Computed values

At the DFT-r2SCAN level, substitutional beryllium on the boron site in Mg3BN3 (space group P4/mmm) (1-in-8 replacement) shows a ΔE_sub of 0.88 eV.